{"compound": "adsorbate-free Sc2O3(111) (bixbyite)", "system": "ligand transfer O* + SO2Cl2 → O-SO2Cl* + Cl*, which hands Cl to a top Sc atom (originally bonded to 5 O), 1.67 nm² surface cell", "method": "HSE06-D3(BJ)//r²SCAN+rVV10", "remark": "not checked against measurements; the ligand ends on another atom", "reaction barrier with respect to the adsorbed reactant [eV]": 0.56, "energy of the transition state relative to the isolated reactants [eV]": -0.48, "reverse barrier [eV]": 3.06, "overall barrier (largest rise from any state to a later one) [eV]": 0.56}
{"compound": "adsorbed oxygen atom on a molybdenum (321) surface already carrying 2.4 cyclopentadienyl ligands per square nanometer", "system": "surface cell area 1.67 nm²", "method": "rev-vdW-DF2", "remark": "this method missed its lab check on clean surfaces; the layer has a lower arrangement that the search missed", "energy of formation from H2O(g) and H2(g) [eV]": -1.74}
{"compound": "clean W(110)", "system": "surface W atom (bonded to 10 W, and to 2 C and Pt of the adsorbate; 0.1 Å above the adsorbate-free surface's top heavy atom) beside intact adsorbed Pt(MeCp)Me3, at a coverage of 0.88/nm²", "method": "RPBE ΔSCF on r²SCAN+rVV10 geometries", "remark": "its lab check passed, but had no case like this; partly dissociated, with a bond stretched by over 18%; at best metastable, as a reacted form is lower", "W 4f7/2 core-level binding energy relative to EF (calibrated against one experimental peak) [eV]": 31.62, "W 4f7/2 BE shift from the substrate signal [eV]": 0.23}
{"compound": "Ga2O3 (gallium oxide)", "space_group": "No. 167", "system": "corundum-type, under pure shear stress along [1-100] on (0001)", "method": "DFT (r2SCAN)", "strain perpendicular to the slip plane at a shear strain of 15.8% [%]": 1.5, "strain perpendicular to the slip plane at a shear strain of 17.5% [%]": 1.9, "strain perpendicular to the slip plane at a shear strain of 21% [%]": 2.9, "strain perpendicular to the slip plane at a shear strain of 24.5% [%]": 4.2, "strain perpendicular to the slip plane at a shear strain of 28% [%]": 5.7}
{"compound": "transition state of the gas-phase oxidative addition TaHCp2 + CH4 → TaH2(CH3)Cp2", "system": "singlet pathway", "method": "ωB97X-D3(BJ)", "bond-breaking C···H distance [Å]": 1.43, "C–H Mayer BO (bond being broken)": 0.35, "length of the developing tantalum–carbon bond [Å]": 2.44, "Mayer's bond order for the nascent tantalum-carbon bond": 0.62, "length of the developing tantalum–hydrogen bond [Å]": 1.76, "Mayer's bond order for the nascent tantalum-hydrogen bond": 0.57}
{"compound": "A-lanthanum oxide", "system": "Fe_La, charge +3, spin 2, about C1 symmetry, nucleus: Fe with 4 O at 1.70 to 1.73 Å, part of the defect and with the most spin", "method": "DD-PBE0 on HSE06 geometries", "remark": "this charge is never the stable one; a lower, rearranged state exists", "spin density integrated over the atom's Voronoi cell [electrons]": 2.537}
{"compound": "bond-cleaving attack of HF, accompanied by H3PO4, on the Si–N bond of the Si3N4 cluster model Si(NH2)2(OH)-N(SiH3)2 in water", "system": "explicit solvation by 3 extra waters, 1 molar etchant in preassociated form, associative channel", "method": "ωB97M-V/SMD//B3LYP-D4", "remark": "this method missed its lab check", "relative electronic energy of the pre-reactive complex (separated reactants set to zero) [kJ mol⁻¹]": -73.2, "electronic energy of the first transition state (Si-O bond formation) relative to the separated reactants [kJ mol⁻¹]": -79.8, "electronic energy of INT1 (adduct) relative to the isolated reactants [kJ mol⁻¹]": -98.3, "electronic energy ΔE of the second TS (transfer of 2 H) measured from the separated reactants [kJ mol⁻¹]": -68.1, "INT2 (adduct) electronic energy relative to infinitely separated reactants [kJ mol⁻¹]": -138.4, "electronic energy of the third transition state relative to the separated reactants (Si-F forms and 2 H transfers) [kJ/mol]": -105.3}
{"compound": "m-zirconia", "system": "As_Zr, net magnetization 0 μB (q = +1), 1 μB (q = 0)", "method": "HISS", "remark": "one charge is never the lowest (negative U); such values missed their lab check", "classical (Franck-Condon) emission energy for radiative electron capture at charge +1 [eV]": 0.27, "Franck-Condon photoionization energy for electron release from charge 0 [eV]": 5.03}
{"compound": "ordered Hf0.5Zr0.5O2", "space_group": "No. 7", "system": "F_O–F_O center, polar orthorhombic phase, Hf and Zr in alternate (001) planes, charge +1, spin 1/2, on the O site with 1 Hf and 2 Zr at a mean 2.11 Å and the O site with 2 Hf and 1 Zr at a mean 2.11 Å, about C1 symmetry, nucleus: Zr with 7 O at 2.06 to 2.26 Å, 3.42 Å from the atom with the most spin", "method": "r²SCAN on HSE06 geometries", "remark": "hardly checked against measurements for such a metal; this charge is never the stable one; much of the isotropic part may be the PAW potential's error; the isotropic part is numerically unsure by about 3 MHz; the orbital term is left out, and may be large; the isotropic part lacks core polarization; in a test radical the isotropic part was over 25% off the all-electron value", "⁹¹Zr Fermi contact term A_iso [MHz]": -12.7}
{"compound": "low-k organosilicate glass (SiCOH) with a 1:1 CH3:Si ratio (Si22C22O33H66 supercell)", "system": "one Kr atom", "method": "PBE0-D3(BJ) on r²SCAN+rVV10 geometries", "remark": "not checked against measurements; the glass is a bond-switching model", "ΔE_sol (free gas → lowest-energy site, negative if exothermic, median over 5 cells) [eV]": -0.19}
{"compound": "amorphous Ga-Zn-O with Ga:Zn = 1:2", "system": "O atom (bonded to 2 Ga and 2 Zn; 3.62 Å from the defect) at interstitial H (charge +1; as a hydroxyl; nearest metals Zn at 2.3 Å, Zn at 2.5 Å, Ga at 2.6 Å, Zn at 2.8 Å and Ga at 2.9 Å)", "method": "DFT (r2SCAN)", "remark": "not checked against measurements; a learned potential made the glass; includes a lasting rearrangement of the glass; without the cell's charged background, about 0.2 eV higher per unit of positive charge; with the core hole its sign may differ", "initial-state oxygen 1s core-electron binding energy minus its mean value in the film without defects [eV]": -0.05, "O 1s binding energy shift without final-state effects, relative to the same atom in the absence of the defect [eV]": 0.00}
{"compound": "BiSbTe3", "space_group": "No. 10", "system": "Co_Bi, ordered phase of the alloy", "method": "r²SCAN+rVV10 with HSE06 band edges", "remark": "a charge may not be stable; a further charge may be stable; this method missed its lab check", "q_min (lowest stable charge state) [e]": -2}
{"compound": "bare Cu2O(111)", "system": "ordered monolayer of the carboxylic acid C8H8O2 (R-COOH → RCOO* + H*, R = benzyl, H* on a surface anion)", "method": "rev-vdW-DF2", "remark": "this kind of calculation missed its lab check; a non-stoichiometric surface may be more stable; at one density or more, not every molecule is bonded to the surface; at one density or more, protons moved, so the layer isn't quite the equation's product; at one density or more, includes a rearrangement of the surface", "surface coverage giving the lowest energy per molecule, out of 3.23 and 4.84 [molecules/nm²]": 3.23}
{"compound": "fluorinated α-phase Al2O3(0001) with 10.2 F per square nanometre", "system": "ligand transfer F* + SiHCl(CH3)2 → H* + SiFCl(CH3)2, which hands H to a top Al atom (originally bonded to 2 O and 2 F), 1.37 nm² surface cell", "method": "transition-state theory on r²SCAN+rVV10", "remark": "this method missed its lab check on barriers; the starting site has a lower form", "base-10 logarithm of the forward rate per unoccupied site in s⁻¹, from the gas at 1 Torr, 150 °C": -3.5, "base-10 logarithm of the forward rate per unoccupied site in s⁻¹, from the gas at 1 Torr, 250 °C": -2.8, "base-10 logarithm of the forward rate per unoccupied site in s⁻¹, from the gas at 1 Torr, 350 °C": -2.3, "log10 of the rate coefficient in s⁻¹ for crossing the activation barrier from the adsorbed state, 150 °C": 3.0, "log10 of the rate coefficient in s⁻¹ for crossing the activation barrier from the adsorbed state, 250 °C": 4.6, "log10 of the rate coefficient in s⁻¹ for crossing the activation barrier from the adsorbed state, 350 °C": 5.7}
{"compound": "polar orthorhombic (Pca21) ZrO2 with Ba on 3.12% of the cation sites and Nb on 6.25% of the cation sites", "system": "stress-free, one quasi-random Zr29Nb2BaO64 cell, uniform polarization reversal through the tetragonal structure", "method": "DFT-PBEsol", "remark": "the same calculation in r2SCAN+rVV10 missed its lab check; real films switch at far lower fields", "intrinsic switching field from the maximum slope of the energy path, forward [MV/cm]": 10.8, "intrinsic coercive field from the maximum slope of the switching path, backward [MV/cm]": 9.5}
{"compound": "O vacancy near the interface of SiO2 deposited on the polar faces of GaN", "system": "3.0 Å into the amorphous SiO2 from interface 1, the Ga face, (0001), of GaN against SiO2, total charge +1, reaction: Si-H-Si → Si-Si + H on a nearby anion", "method": "HISS + transition-state theory with a kT/h prefactor", "remark": "one path at one site in one model; the products have a lower arrangement; not checked against measurements", "base-10 logarithm of the reverse rate constant (s⁻¹) including zero-point energy at 125 °C": -8.3, "base-10 logarithm of the reverse rate constant (s⁻¹) including zero-point energy at 400 °C": 0.6}
{"compound": "bare 4H-SiC(11-20)", "system": "surface C atom (bonded to 3 Si, and to C of the adsorbate; level with the adsorbate-free surface's top heavy atom) beside reacted acetylacetone (enol) (split into C5H7O2 (on C and Si) and H (on C)), coverage 0.93 per nm²", "method": "r²SCAN ΔSCF on r²SCAN+rVV10 geometries", "remark": "other products may be lower", "C 1s core-level binding energy (CLBE, from the surface's pre-adsorption vacuum level, aligned to one measured peak) [eV]": 288.45, "C 1s BE shift from the substrate signal [eV]": 0.64, "C 1s core-level shift excluding final-state screening, relative to the same line of the substrate [eV]": 0.39, "final-state component of the C 1s CLS (referenced to the substrate line) [eV]": 0.25}
{"compound": "a-InGaZnO (In:Ga:Zn = 2:3:1)", "system": "In atom (bonded to 6 O; 3.47 Å from the defect) at an O vacancy (charge +2; the missing O was bonded to 2 In and 2 Ga; nearest metals Ga at 2.1 Å, In at 2.3 Å, Ga at 2.4 Å, In at 2.7 Å and Ga at 3.3 Å)", "method": "DFT (r2SCAN)", "remark": "not checked against measurements; a learned potential made the glass; without the cell's charged background, about 0.2 eV higher per unit of positive charge; with the core hole its sign may differ", "initial-state indium 1s core-electron binding energy minus its mean value in the film without defects [eV]": 0.63, "In 1s binding energy shift without final-state effects, relative to the same atom in the absence of the defect [eV]": -0.03}
{"compound": "clean Ir(111)", "system": "ordered monolayer of the carboxylic acid C7H6O2 (R-COOH → RCOO* + ½ H2, R = phenyl)", "method": "optB88-vdW on rev-vdW-DF2 geometries", "remark": "this kind of calculation missed its lab check", "molecular areal density of lowest energy per molecule (candidates 3.93, 4.49 and 5.24) [molecules/nm²]": 3.93}
{"compound": "reaction Ni(iPr-amd)2(g) + 2 SiH4(g) → NiSi2(s) + 2 CH3CH(CH3)NCHCH3(g) + 2 CH3CN(g) + C2H4(g) + 5 H2(g)", "system": "iPr-amd: N,N'-diisopropylacetamidinate", "method": "r²SCAN+rVV10//rev-vdW-DF2", "remark": "this method missed its lab check, putting depositions too far uphill", "E_elec(products) − E_elec(reactants) [eV]": 2.26, "reaction free energy ΔG(T = 200 °C, pi = 1 bar for each gas) [eV]": -3.40, "reaction free energy ΔG(T = 300 °C, pi = 1 bar for each gas) [eV]": -4.42, "reaction free energy ΔG(T = 400 °C, pi = 1 bar for each gas) [eV]": -5.45}
{"compound": "hydrogen-passivated Si0.5Ge0.5(100)-2×1 surface with a single H bonded to every dimer atom", "system": "etch step (*Si)SiH3 → *SiH + SiH2(g) (SiH2 leaving; once the site has reacted with 2 H2), reacting Si with initial Si–H 1.48, 1.48, 1.49 Å and Si–Si 2.35 Å, 1.48 Å and 2.35 Å bonds cleaved, 1.22 nm² supercell", "method": "r²SCAN+rVV10", "remark": "this method missed its lab check on desorption; may include the relief of strain in an etched pit; one random arrangement of the alloy", "ΔE_rxn (to separated products) [eV]": 2.77}
{"compound": "magnesium aluminate spinel", "space_group": "No. 227", "system": "Er_Al", "method": "DD-RSH-CAM", "remark": "this charge state isn't settled", "nearest-neighbour Er–O distance, charge state -1 [Å]": 2.22, "distance of the Er atom from the lattice site, charge -1 [Å]": 0.00, "nearest-neighbour Er–O distance, charge state -2 [Å]": 2.22, "distance of the Er atom from the lattice site, charge -2 [Å]": 0.26}
{"compound": "AlSb (F-43m) with 6.25% of the Al atoms replaced by Sn (1.1×10²¹ cm⁻³)", "system": "neutral dopants in a periodic supercell, lattice constants fixed at the undoped r2SCAN+rVV10 values, without SOC", "method": "HSE06 on r²SCAN geometries", "remark": "not checked against measurements; its carriers are neither clearly free nor bound; the conduction band edge is ill-defined", "shift due to doping of the lowest-lying minority-spin state of the split conduction band minimum (CBM) [eV]": -0.207, "spectral weight of the lowest level of the split conduction band edge (minority spin) [%]": 52, "change in energy with doping of the next-to-lowest level split from the bottom of the conduction band, for minority spin [eV]": 0.081, "spectral weight of the 2nd-lowest sublevel of the split CB edge for minority spin [%]": 45}
{"compound": "the reaction N2H4* → 2 NH2* on Ru(0001) precovered with 2.9 PF3 per nm²", "system": "1.02 nm² cell", "method": "RPBE//rev-vdW-DF2", "remark": "any barrier to entering the layer is left out", "apparent activation energy relative to the gas-phase reactant [eV]": -0.54}